Simulation summary

1. fluorinated monoclinic HfO2(001), with 7.6 bridging F per nm², then modified (added HF: 0.9 per nm²), recoil ejection of OH from the surface, kick along the outward normal to the group OH as a whole, which has 2 O-Hf bonds to the surface and whose O lies 0.96 Å below the highest atom, 1.06 nm² cell at 0 K: r2SCAN+rVV10 on r2SCAN geometries (remark: not checked against measurements) unrelaxed removal energy of neutral OH (all atoms fixed) 6.55 eV